1. KCuHfTe$_{3}$ (Cmcm, No. 63): the study of doping limits (r2SCAN+rVV10, against HSE06's band edges) Fermi-level limit for hole doping, measured upward from the top of the valence band -0.75 eV, n-type Fermi-level pinning position below the conduction band edge 0.04 eV
2. InNbO$_{3}$ (R3m, No. 160): the study of doping limits (r2SCAN, against HSE06's band edges) Fermi-level limit for hole doping, measured upward from the top of the valence band -0.04 eV, n-type Fermi-level pinning position below the conduction band edge 1.25 eV